DFT results

| Crystal | Space group | Method | Result | experimental value |
|---|---|---|---|---|
| AgHgSbS3 | Cc | PET-OMAD-S (machine-learned potential) | arithmetic mean of the Voigt and Reuss shear moduli 15.59 GPa; Young's modulus (Voigt–Reuss–Hill average) 40.46 GPa; VRH Poisson's ratio 0.298; longitudinal acoustic velocity (polycrystalline average) 2.887 km s⁻¹; polycrystalline transverse sound velocity 1.550 km s⁻¹; Debye temperature from elastic constants 182.7 K | - |
| fcc Cu | - | CHGNet 0.3.0 (machine-learned potential) | arithmetic mean of the Voigt and Reuss shear moduli 31.10 GPa; Young's modulus (Voigt–Reuss–Hill average) 87.97 GPa; elastic stiffness coefficient c11 188.8 GPa; elastic stiffness coefficient c12 161.9 GPa; elastic stiffness coefficient c44 53.95 GPa; VRH Poisson's ratio 0.414 | shear modulus = 44 GPa (fcc), Young's modulus = 125 GPa (fcc, 298 K), C11 = 171 GPa (single crystal, 298 K), C12 = 123 GPa (fcc, single crystal, 298 K), C44 = 75 GPa (cubic, single crystal, 298 K), Poisson's ratio = 0.343 (annealed) |